Task: estimate the r2SCAN result for BaLa2In6 (P6/mmm) (remark: metallic, and in good metals electrons carry most of the heat).
Answer: ratio of bulk to shear moduli (K/G) 1.57, longitudinal sound velocity 3.52 km s⁻¹, transverse sound velocity 2.06 km s⁻¹, mean sound velocity v_m 2.29 km s⁻¹, T_Debye 220 K and amorphous limit of the lattice thermal conductivity 0.44 W/(m K)

Task: estimate the r2SCAN result for GaInNi2 (P63/mmc, No. 194) (remark: metallic, and in good metals electrons carry most of the heat).
Answer: ratio of bulk to shear moduli (K/G) 2.00, longitudinal sound velocity 5.13 km s⁻¹, transverse sound velocity 2.81 km s⁻¹, mean sound velocity v_m 3.13 km s⁻¹, T_Debye 385 K and amorphous limit of the lattice thermal conductivity 1.0 W/(m K)

Task: estimate the r2SCAN result for antiperovskite InSc3C (Pm-3m, No. 221) (remark: metallic, and in good metals electrons carry most of the heat).
Answer: ratio of bulk to shear moduli (K/G) 1.17, longitudinal sound velocity 6.94 km s⁻¹, transverse sound velocity 4.39 km s⁻¹, mean sound velocity v_m 4.83 km s⁻¹, T_Debye 541 K and amorphous limit of the lattice thermal conductivity 1.2 W/(m K)

Task: estimate the r2SCAN result for Eu5Li2O8 (C2/m, No. 12).
Answer: ratio of bulk to shear moduli (K/G) 2.34, longitudinal sound velocity 5.11 km s⁻¹, transverse sound velocity 2.67 km s⁻¹, mean sound velocity v_m 2.98 km s⁻¹, T_Debye 376 K and amorphous limit of the lattice thermal conductivity 1.0 W/(m K)

Q: What does r2SCAN give for W3Ta (Cmmm, No. 65) (remark: metallic, and in good metals electrons carry most of the heat)?
A: The ratio of bulk to shear moduli (K/G) is 2.23, the longitudinal sound velocity is 4.98 km s⁻¹, the transverse sound velocity is 2.63 km s⁻¹, the mean sound velocity v_m is 2.94 km s⁻¹, the T_Debye is 346 K and the amorphous limit of the lattice thermal conductivity is 0.89 W/(m K).

Q: What does r2SCAN give for FeRh4Pt (P4/mmm) (remark: metallic, and in good metals electrons carry most of the heat)?
A: The ratio of bulk to shear moduli (K/G) is 2.01, the longitudinal sound velocity is 5.62 km s⁻¹, the transverse sound velocity is 3.07 km s⁻¹, the mean sound velocity v_m is 3.43 km s⁻¹, the T_Debye is 425 K and the amorphous limit of the lattice thermal conductivity is 1.1 W/(m K).

Task: estimate the r2SCAN result for Ga3Rh4Hf (P4/mmm, No. 123) (remark: metallic, and in good metals electrons carry most of the heat).
Answer: ratio of bulk to shear moduli (K/G) 2.88, longitudinal sound velocity 5.14 km s⁻¹, transverse sound velocity 2.50 km s⁻¹, mean sound velocity v_m 2.81 km s⁻¹, T_Debye 344 K and amorphous limit of the lattice thermal conductivity 0.95 W/(m K)

Q: What does r2SCAN give for Sc2MnAg (P4/mmm) (remark: metallic, and in good metals electrons carry most of the heat)?
A: The ratio of bulk to shear moduli (K/G) is 2.23, the longitudinal sound velocity is 4.70 km s⁻¹, the transverse sound velocity is 2.49 km s⁻¹, the mean sound velocity v_m is 2.79 km s⁻¹, the T_Debye is 307 K and the amorphous limit of the lattice thermal conductivity is 0.74 W/(m K).

Task: estimate the r2SCAN result for Sc5Y (P-62m, No. 189) (remark: metallic, and in good metals electrons carry most of the heat).
Answer: ratio of bulk to shear moduli (K/G) 1.58, longitudinal sound velocity 5.47 km s⁻¹, transverse sound velocity 3.20 km s⁻¹, mean sound velocity v_m 3.55 km s⁻¹, T_Debye 355 K and amorphous limit of the lattice thermal conductivity 0.75 W/(m K)

Task: estimate the r2SCAN result for MnTi3C2As2 (P3m1, No. 156) (remark: metallic, and in good metals electrons carry most of the heat).
Answer: ratio of bulk to shear moduli (K/G) 1.68, longitudinal sound velocity 7.05 km s⁻¹, transverse sound velocity 4.06 km s⁻¹, mean sound velocity v_m 4.51 km s⁻¹, T_Debye 574 K and amorphous limit of the lattice thermal conductivity 1.5 W/(m K)

Task: estimate the r2SCAN result for InOF (P41212, No. 92).
Answer: ratio of bulk to shear moduli (K/G) 3.20, longitudinal sound velocity 5.55 km s⁻¹, transverse sound velocity 2.61 km s⁻¹, mean sound velocity v_m 2.94 km s⁻¹, T_Debye 366 K and amorphous limit of the lattice thermal conductivity 1.0 W/(m K)

Q: What does r2SCAN give for Y4SbPS2 (P2/m, No. 10) (remark: metallic, and in good metals electrons carry most of the heat)?
A: The ratio of bulk to shear moduli (K/G) is 1.54, the longitudinal sound velocity is 5.58 km s⁻¹, the transverse sound velocity is 3.29 km s⁻¹, the mean sound velocity v_m is 3.65 km s⁻¹, the T_Debye is 378 K and the amorphous limit of the lattice thermal conductivity is 0.82 W/(m K).

Task: estimate the r2SCAN result for CaAl2GeO6 (R-3).
Answer: ratio of bulk to shear moduli (K/G) 1.75, longitudinal sound velocity 7.89 km s⁻¹, transverse sound velocity 4.50 km s⁻¹, mean sound velocity v_m 5.00 km s⁻¹, T_Debye 661 K and amorphous limit of the lattice thermal conductivity 1.9 W/(m K)

Task: estimate the r2SCAN result for Zr3RhPt2ZnAl2 (Amm2) (remark: metallic, and in good metals electrons carry most of the heat).
Answer: ratio of bulk to shear moduli (K/G) 3.03, longitudinal sound velocity 4.99 km s⁻¹, transverse sound velocity 2.39 km s⁻¹, mean sound velocity v_m 2.69 km s⁻¹, T_Debye 308 K and amorphous limit of the lattice thermal conductivity 0.81 W/(m K)

Task: estimate the r2SCAN result for Al2In2Ba (I4/mmm, No. 139) (remark: metallic, and in good metals electrons carry most of the heat).
Answer: ratio of bulk to shear moduli (K/G) 1.49, longitudinal sound velocity 4.16 km s⁻¹, transverse sound velocity 2.48 km s⁻¹, mean sound velocity v_m 2.74 km s⁻¹, T_Debye 273 K and amorphous limit of the lattice thermal conductivity 0.57 W/(m K)

Task: estimate the r2SCAN result for Al3Rh2NiZr3 (P-62m, No. 189) (remark: metallic, and in good metals electrons carry most of the heat).
Answer: ratio of bulk to shear moduli (K/G) 2.51, longitudinal sound velocity 5.91 km s⁻¹, transverse sound velocity 3.01 km s⁻¹, mean sound velocity v_m 3.37 km s⁻¹, T_Debye 393 K and amorphous limit of the lattice thermal conductivity 1.0 W/(m K)